optB88-vdW gives monoclinic ordered Sc₀.₂₅Ga₀.₂₅Al₀.₂₅In₀.₂₅N (space group Pm, #6) an energy of mixing from ScGaAl2N4 and ScGaIn2N4 in the Pm structure of 49.45 meV/atom.